DFT results

Formula	Space group	Case	Theory	Mean radial displacement of the defect's first coordination shell (positive outward) [Å]	Largest atomic shift in the host crystal [Å]
rhombohedral NaPF6	R-3	neutral vacant P site, simulation box of 32 atoms	GGA-PBEsol	0.023	0.453
rhombohedral Li2SbNbO6	R3	neutral Nb antisite on the Sb site, simulation box of 40 atoms	GGA-PBEsol	-0.009	0.073
hexagonal V2NbN3 (vanadium niobium nitride)	P-6m2	neutral vacant Nb site, simulation box of 24 atoms	GGA-PBE	0.059	0.102
monoclinic NbWTi2O8 (niobium tungsten titanium oxide)	Pm	neutral vacant O site (site 3 of 8), simulation box of 24 atoms	r²SCAN	-0.119	0.287
rhombohedral AgSnSe2 (silver tin selenide)	R-3m	neutral Se antisite on the Sn site, simulation box of 28 atoms	GGA-PBE	-0.065	0.147
tetragonal intermetallic Na4MgAu	I422	neutral Au antisite on the Na site, simulation box of 24 atoms	GGA-PBEsol	-0.090	1.011
InN	F-43m	neutral In vacancy, 32-atom cell	r²SCAN	0.245	0.245
trigonal ordered Sn0.5Si0.5C	P3m1	neutral vacant C site (site 5 of 6), simulation box of 36 atoms	GGA-PBEsol	-0.008	0.431
rock-salt SrO	Fm-3m	neutral O vacancy, 32-atom cell	GGA-PBEsol	0.063	0.063
In2AlPAs2	Cm	neutral Al-on-P antisite, 36-atom cell	GGA-PBE	0.106	0.238
CsCl-type AuZn	-	neutral vacant Zn site, simulation box of 32 atoms	GGA-PBE	-0.050	0.050
tetragonal ordered Sn0.75Si0.25	P-4m2	neutral vacant Sn site (next to 4 Sn), simulation box of 32 atoms	GGA-PBE	-0.409	0.556
rhombohedral ordered Na0.5Li0.5NbO3	R3	neutral vacant Na site, simulation box of 40 atoms	GGA-PBE	0.064	0.085
hexagonal intermetallic Hf6FeGa2	P-62m	neutral Fe antisite on the Hf site (13-fold site), simulation box of 27 atoms	GGA-PBEsol	-0.041	0.111
monoclinic H12CrN4Cl2I	C2/m	neutral vacant Cl site, simulation box of 40 atoms	GGA-PBEsol	0.032	0.385
monoclinic ordered Sn0.3Ge0.4Si0.3	Cm	neutral Ge antisite on the Si site (next to 1 Ge and 3 Si), simulation box of 30 atoms	r²SCAN	0.045	0.047
rhombohedral ordered Sn0.2Si0.8C	R3m	neutral vacant C site (site 4 of 5), simulation box of 30 atoms	GGA-PBE	-0.027	0.203
Ti3CN2	P-3m1	neutral N vacancy, 24-atom cell	GGA-PBE	0.066	0.072
HfZrGe2O8	I-4	neutral Ge vacancy (site 1 of 2), 24-atom cell	GGA-PBE	0.181	0.194
monoclinic ordered Ga0.4Al0.6P0.8As0.2	Cm	neutral vacant Ga site (next to 3 As and 1 P), simulation box of 30 atoms	GGA-PBEsol	-0.304	0.351
cubic KSrNbPO6	F-43m	neutral Sr antisite on the K site, simulation box of 40 atoms	r²SCAN	-0.035	0.035
orthorhombic Sn3ZnO4 (tin zinc oxide)	Pmm2	neutral Zn antisite on the Sn site (site 2 of 2), simulation box of 32 atoms	PBE+D3(BJ)	0.033	0.040
orthorhombic NbWMo2S8 (niobium tungsten molybdenum sulfide)	Pmm2	neutral vacant S site (site 1 of 4), simulation box of 24 atoms	PBE+D3(BJ)	-0.019	0.045
tetragonal intermetallic TaMoCo6	P4/mmm	neutral vacant Co site (next to 8 Co and 4 Mo), simulation box of 32 atoms	GGA-PBE	-0.025	0.059